Simulation summary

compound, case, method, remark, shortest Rh_ads–Rh_surf distance [Å], "shortest C-Rh distance (adsorbate C, surface Rh) [Å]", r(Rh–O) within the adsorbate [Å], longest C–O bond in the adsorbed species [Å], longest Rh–C bond in the adsorbed species [Å]
Rh(CO)4 on Rh(111) with 6.0 preadsorbed CO per nm², periodic surface cell of 1.01 square nanometres, rev-vdW-DF2, "a ligand is bound by another atom than usual; the layer rearranges into a higher form than its reference, and a lower one may exist", 2.73, 1.99, 2.29, 1.22, 2.05